Simulation summary

LAK on r2SCAN geometries gives an O atom (bonded to 2 In and 1 Ga; 4.00 Å from the defect) at an O vacancy holding one H (charge +1; as H on metal; the missing O was bonded to 3 In; nearest metals In at 2.0 Å, In at 2.1 Å, In at 2.3 Å, Zn at 2.8 Å and Ga at 3.3 Å) in amorphous oxide with a metal composition of In:Ga:Zn = 3:1:1 (remark: such values missed their lab check; a learned potential made the glass; includes a lasting rearrangement of the glass) a ¹⁷O quadrupolar coupling constant C_Q of 4.67 MHz.